ZnMnSi₂O₆ (space group C2/c, monoclinic) by r2SCAN meta-GGA → shear modulus 47 GPa, Young's modulus E 120 GPa
MgZn3S4 (space group P-43m) by r2SCAN+rVV10 → shear modulus 30 GPa, Young's modulus E 79 GPa
NaAgGa₂O₄ (space group P3̄m1, trigonal) by r2SCAN meta-GGA → shear modulus 54 GPa, Young's modulus E 144 GPa
foordite tin niobate by r2SCAN+rVV10 → shear modulus 61 GPa, Young's modulus E 156 GPa
CuAu-ordered Ga₂AsP (space group P4̄m2, tetragonal) by r2SCAN meta-GGA → shear modulus 53 GPa, Young's modulus E 130 GPa
InSiSe3 (space group P-31m) by r2SCAN+rVV10 → shear modulus 19 GPa, Young's modulus E 47 GPa
TiVS₃ (space group R3̄, rhombohedral) by r2SCAN meta-GGA → shear modulus 53 GPa, Young's modulus E 126 GPa
Hg2ZnO3 (space group Cmc21) by r2SCAN meta-GGA → shear modulus 9 GPa, Young's modulus E 26 GPa